{"compound": "amorphous SiO2 surface with an OH density of 4.1 nm⁻²", "system": "reaction O-H* + Ru(EtCp)2 → O-Ru(EtCp)* + EtCpH (Ru(EtCp)2 = bis(ethylcyclopentadienyl)ruthenium) at a full inhibitor layer of bis(dimethylamino)dimethylsilane (bound by SiMe2(NMe2)2 + H* → SiC4H12N* + C2H7N; 2.1 per nm²), 1.45 nm² slab cell, gas phase at 10 Pa", "method": "transition-state theory on rev-vdW-DF2//r2SCAN+rVV10", "remark": "not checked against measurements; one patch of a glass that a learned potential made; the slab has a lower form; with estimated vibrations", "activation energy of the reaction from the adsorbed state, from the local Arrhenius slope at 250 °C [eV]": 3.15, "log10(k/s⁻¹) from the adsorbed state at 250 °C": -19.3, "log10 of the reverse rate constant in s⁻¹ at 250 °C": 7.1, "lg of the reactive collision probability at the surface at 250 °C": -31.4}